Calculated properties

* slab model of the orthorhombic Pca21 ZrO2 (100) surface (free-standing, 6 cation layers), gallium substituted for zirconium in the outermost cation layer, 2 Ga and 1 oxygen vacancy per 51 Å² (1×2) cell, bare surfaces, polar axis along c: r2SCAN+rVV10 (remark: not checked against measurements; the doped film is only metastable) mean effective coordination number of Ga 4.25, mean bond length of Ga 1.896 Å, mean Bader charge of Ga 1.91 e, shortest distance from Ga to Ga 3.63 Å, shortest distance from Ga to O vacancy 2.54 Å, mean change in the bond vectors far from the dopants 0.01 Å
* isolated ZnO(0001) slab of 7 cation planes built from the P6_3mc wurtzite phase, 2×2 cell, with 2 × (OH⁻ added on the positive face and H⁺ added on the negative face), doped with 1 Ga for Zn and 1 N for O per 36 Å² cell, dopants in the outermost cation layer at the polarization's negative face: r2SCAN+rVV10 (remark: not checked against measurements) mean effective coordination number of Ga 4.0, mean bond length of Ga 1.875 Å, mean Bader charge of Ga 1.82 e, mean number of cations bound to NH 3, mean bond length of NH 1.93 Å, mean Bader charge of NH -1.05 e